r2SCAN predicts that Hf2B2N (P-6m2) has a volume of 10.6 A^3/atom.